We ran rev-vdW-DF2 on TaRe3S5Te3 [Pm] and found that its volume is 20.8 Å³/atom.
Experimentally, unstrained SrFeO3 (cubic perovskite, Pm-3m) has an ordered moment of 2.7 μB (for Fe, spiral order, near-stoichiometric oxygen). We ran DFT-PBEsol on cubic perovskite SrFeO3 (biaxially strained by +2% in the (001) plane) and found that its density of states within about 0.2 eV of the Fermi level is 0.229 states/eV per atom, its spin polarisation near the Fermi level is -28.87 %, its largest spin moment on one atom is 2.799 μB, its energy relative to the unstrained cell is 8.363 meV/atom and its mean in-plane stress, positive in tension is 6.143 GPa.
When MnFe4Co4Ni [P4mm] (-3% uniaxial strain along [110]) is calculated with DFT-PBEsol, the density of states within about 0.2 eV of the Fermi level is 1.342 states/eV per atom, the spin polarisation near the Fermi level is -6.75 %, the largest spin moment on one atom is 2.295 μB, the energy relative to the unstrained cell is 3.635 meV/atom and the uniaxial stress, positive in tension is -3.523 GPa.
We ran PET-OMat-S (machine-learned potential) on Fe7Co2Al3 [Cm, monoclinic] and found that its bulk modulus is 144 GPa.
We ran DFT-PBEsol on MgHf3N [Pm-3m, cubic] and found that its bulk modulus is 149 GPa.
When Si2H2Cl4 [P21/c, monoclinic] is calculated with hybrid DFT (HSE06) (remark: doubtful), the hole mass (harmonic mean over directions) is 6.310 m_e.
We ran MACE-MPA-0 (machine-learned potential) on Sr3Al2O6 [R-3c, rhombohedral] and found that its elastic constant C44 is 14.23 GPa, its Poisson's ratio (Hill average) is 0.350, its longitudinal speed of sound in a polycrystal is 4.948 km/s, its transverse speed of sound in a polycrystal is 2.378 km/s and its elastic Debye temperature is 318.1 K.
We ran DFT (r2SCAN) on AsAl4B3N8 [P3m1, trigonal] and found that its hole mass (harmonic mean over directions) is 2.622 m_e.
When Ag3VS3Te [R3m, rhombohedral] is calculated with DFT (r2SCAN), the computed band gap is 0.77 eV.
When Co4FeVS8 [R3m] is calculated with DFT (r2SCAN), the computed band gap is 0.00 eV.
When C4H10N2O4 [P212121, orthorhombic] is calculated with r2SCAN+D3(BJ)-ATM, the hole mass (harmonic mean over directions) is 4.169 m_e.
We ran DFT (r2SCAN) on BaCaRh4In2 [P2/m] (+2.4% biaxial strain in the (001) plane) and found that its volume is 25.1 Å³/atom.